DFT results

Compound, Space group, Method, Theoretical least direct gap [eV]
Na2Zn(CO3)2, #166, HSE06, 4.69